First-principles data

| Formula | System | Method | Remark | E_ads before reaction (negative = bound) [eV] | Energy change on going from the separated reactants to the separated products [eV] | Reaction energy ΔE, separated reactants → adsorbed products (before desorption) [eV] | ΔE_des of the gaseous product [eV] |
|---|---|---|---|---|---|---|---|
| 4H-SiC(0001), with one H on each top Si atom | reaction Si-H* + SiMe3(NMe2) → Si-SiMe3* + HNMe2 (ligand exchange on a hydrogen-ended surface), A = 0.98 nm² per surface cell | rev-vdW-DF2//r2SCAN+rVV10 | not checked against measurements; on the hexagonally stacked one of this polytype's two terraces | -0.41 | 0.76 | 0.47 | 0.29 |